Q: What does HSE06 hybrid DFT give for TlPbZrTaO<sub>6</sub> [#39]?
A: The calculated band gap is 3.23 eV.

Task: estimate the HSE06 hybrid DFT result for Ge<sub>2</sub>SiO<sub>6</sub> [#136].
Answer: calculated band gap 4.82 eV

Task: estimate the HSE06 hybrid DFT result for β-SeO2 [Pmc21].
Answer: calculated band gap 5.20 eV

Task: estimate the r2SCAN meta-GGA result for NaAl<sub>4</sub>W<sub>3</sub>Re<sub>4</sub>O<sub>27</sub> [#26].
Answer: calculated band gap 0.00 eV

When CuAlTe2 (I-42d) is measured, the band gap is 2.06 eV (approximate).
Task: estimate the DD-r²SCANH with spin-orbit coupling result for CuAlTe<sub>2</sub> [#122].
Answer: calculated band gap 2.20 eV

Q: What does HSE06 hybrid DFT give for Al<sub>2</sub>CS [#122]?
A: The calculated band gap is 2.52 eV.

Q: What does HSE06 hybrid DFT give for Pt<sub>3</sub>SnO<sub>8</sub> [#10]?
A: The calculated band gap is 1.59 eV.

Q: What does HSE06 hybrid DFT give for CsSr2I5 [Cmcm]?
A: The calculated band gap is 4.99 eV.